Calculated properties

[DFT-r2SCAN] SrLaIr4 (F-43m): modulus of rigidity = 44.3 GPa, elastic modulus = 123 GPa, universal anisotropy index A^U = 0.01